Calculated properties

compound & symmetry & theory & result & experimental value \\
\hline
YLaKRbO4 & P2/m & DFT-HSE06 & density 4.847 g/cm³; average nearest-neighbour interatomic distance 2.478 angstrom; unit-cell parameter a 6.234 angstrom; unit cell dimension b 3.589 angstrom; c-axis lattice parameter 6.699 angstrom; angle β between the conventional lattice vectors a and c 107.9 deg & - \\
stannite copper cadmium tin selenide & - & DFT-PBEsol & density 5.810 g/cm³; average nearest-neighbour interatomic distance 2.451 angstrom; unit-cell parameter a 5.813 angstrom; c-axis lattice parameter 11.40 angstrom; average Se-site bond length (4 nearest neighbors) 2.506 angstrom & density 5.77 g/cm³ (tetragonal), a = 5.826 Å (tetragonal) \\
Ag3Zr & P63/mmc & DFT-r2SCAN & density 9.251 g/cm³; average nearest-neighbour interatomic distance 2.926 angstrom; unit-cell parameter a 6.038 angstrom; c-axis lattice parameter 4.717 angstrom; average Ag-site bond length (12 nearest neighbors) 2.974 angstrom & - \\
Tl3BiS4 & I4/mmm & DFT-r2SCAN & density 7.729 g/cm³; average nearest-neighbour interatomic distance 2.872 angstrom; unit-cell parameter a 5.804 angstrom; c-axis lattice parameter 12.12 angstrom; average S-site bond length (6 nearest neighbors) 2.947 angstrom & - \\
Mg2BC2 & I4/mmm & DFT-PBEsol & density 2.425 g/cm³; average nearest-neighbour interatomic distance 1.772 angstrom; unit-cell parameter a 3.234 angstrom; c-axis lattice parameter 10.93 angstrom; mean shortest distance from C to any other atom 1.437 angstrom; mean shortest distance from B to any other atom 1.437 angstrom & - \\
Bi2AuRuO6 & R3 & DFT-PBEsol & density 9.618 g/cm³; average nearest-neighbour interatomic distance 2.053 angstrom; unit-cell parameter a 5.790 angstrom; c-axis lattice parameter 14.49 angstrom; average Au-site bond length (3 nearest neighbors) 2.184 angstrom & - \\
MgGa2SiN4 & Pmm2 & DFT-r2SCAN & density 4.654 g/cm³; average nearest-neighbour interatomic distance 1.824 angstrom; unit-cell parameter a 3.117 angstrom; unit cell dimension b 6.439 angstrom; c-axis lattice parameter 4.407 angstrom; average Si-site bond length (4 nearest neighbors) 1.784 angstrom & - \\
AlInTe3 & P21/m & DFT-r2SCAN & density 4.723 g/cm³; average nearest-neighbour interatomic distance 2.699 angstrom; unit-cell parameter a 8.529 angstrom; unit cell dimension b 4.149 angstrom; c-axis lattice parameter 10.70 angstrom; angle β between the conventional lattice vectors a and c 103.0 deg & - \\